DFT results

Task: estimate the CCSD(T)//PBE0-D3(BJ) result for the gas-phase reaction Ir(CH2CHCH2)(CO)3 → Ir(CH2CHCH2)(CO)2 + CO (remark: not checked against measurements).
Answer: ΔH_rxn at 298 K 61.7 kJ mol⁻¹